{"formula": "ordered HfPtSe3.5Te0.5", "sg": "P3m1", "xc": "HISS+SOC", "theoretical smallest direct gap [eV]": 1.332}
{"formula": "AcTlSe2 (actinium thallium selenide)", "sg": "R-3m", "xc": "r2SCAN", "theoretical smallest direct gap [eV]": 2.295}